compound  system  method  remark  result
wurtzite-structure AlN with 16.7% of its cation sites occupied by Sc  (0001) epitaxial film, biaxial strain of +3%, alloy modelled by one Al40Sc8N48 SQS, spatially uniform P reversal passing through hexagonal BN-like layers  DFT (r2SCAN)  the same calculation in r2SCAN+rVV10 missed its lab check; real films switch at far lower fields  theoretical intrinsic coercivity from the steepest slope of the polarization-reversal path, forward 17.4 MV/cm; intrinsic coercive field from max. dE/dP along the path, backward switching 17.5 MV/cm
gas-phase dissociative ionization e⁻ + SiMe(OH) → SiMe⁺ + OH + 2 e⁻  -  B2GP-PLYP-D3(BJ)//ωB97X-D3(BJ)  not checked against measurements  thermochemical threshold at 0 K 12.15 eV
δ-ZnCl2(100)  reaction Zn* + 2 Cl* + CO(g) → Zn vacancy + ZnCl2(CO)(g) at a top Zn atom (originally bonded to 4 Cl), 1.82 nm² cell  HSE06-D3(BJ)//r2SCAN+rVV10  not checked against measurements  overall reaction energy, normalized per atom removed 2.43 eV
*SiH3I → *SiH3 + *I on the Ni/Si-terminated NiSi(111) facet  -  harmonic transition-state theory on r2SCAN+rVV10//rev-vdW-DF2  the same calculation in rev-vdW-DF2 missed its lab check on barriers; the saddle is mainly another motion than the bond's breaking  log10 of the forward rate coefficient in s⁻¹ at 200 °C 9.5; log10 of the forward rate coefficient in s⁻¹ at 300 °C 9.9; log10 of the forward rate coefficient in s⁻¹ at 400 °C 10.1; base-10 logarithm of the per-site reverse rate constant in s⁻¹ at 300 °C and unit coverages -3.3; log10 of the reactive sticking probability at 300 °C -0.9
the reaction CH2C(O)CHCHC(CC)CC* + O* → CH2C(O)CHCC(CC)CC* + OH* on Ru(10-11)  -  harmonic transition-state theory on rev-vdW-DF2  this method missed its lab check on barriers  log10 of the forward rate constant in s⁻¹ at 200 °C, per site at unit coverages -7.7; log10 of the forward rate constant in s⁻¹ at 300 °C, per site at unit coverages -4.0; log10 of the forward rate constant in s⁻¹ at 400 °C, per site at unit coverages -1.4; base-10 logarithm of the per-site reverse rate constant in s⁻¹ at 300 °C and unit coverages 1.0
Cu(111) (clean surface)  reaction Hf(OtBu)4 → C16H35HfO4* + H* (by C-H scission; Hf(OtBu)4 = tetrakis(tert-butoxo)hafnium) at a full inhibitor layer of butanethiol (bound by BuSH → C4H9S* + ½ H2; 6.1 per nm²), 1.48 nm² slab cell, gas phase at 10 Pa  transition-state theory on r2SCAN+rVV10  not checked against measurements; a surface atom is drawn up, over an unknown barrier; from a constrained structure, not a true saddle; the final products' energy is unknown; with estimated vibrations  lg(r_net / s⁻¹) per site, competing pathways excluded, T = 150 °C -48.2; lg(r_net / s⁻¹) per site, competing pathways excluded, T = 250 °C -40.0; lg(r_net / s⁻¹) per site, competing pathways excluded, T = 350 °C -34.5
monoclinic ZrO2  La_{Zr} center, +1 charge state, S = 1, near-C1 symmetry  PBEsol on HSE06 geometries  a lower, rearranged state exists  net unpaired spin on all lanthanum atoms combined 0.04 electrons; net unpaired spin on all oxygen atoms combined 2.01 electrons; net unpaired spin on all zirconium atoms combined -0.05 electrons
low-density a-InGaZnO4 (ρ = 5.24 g/cm³)  Zn atom (bonded to 4 O at 1.89 to 2.22 Å), melt-quench model no. 3, without defects  r2SCAN with semicore states  such values missed their lab check; a learned potential made the glass  zinc-67 quadrupolar coupling C_Q 37.3 MHz